r²SCAN+rVV10 predicts that an isolated Ir adatom on Cu(100) under 1.5% biaxial tensile strain has an energy change on exchange with a surface atom of -1.097 eV.